Simulation summary

Within SevenNet-l3i5 (machine-learned potential), ordered Ge1.5Sn1.5Pb (space group #5) is found to have a bulk modulus of 40 GPa.